MACE-MPA-0+D3(BJ) (machine-learned potential) gives InCuGa2O4 (P-6m2) (remark: without LO-TO splitting) a highest optical phonon frequency at Γ of 689 1/cm.